Simulation summary

Calculations on rock-salt thulium monotelluride (4f electrons in the valence) with r2SCANh yield a spin moment at the Tm site of 1.12 μB.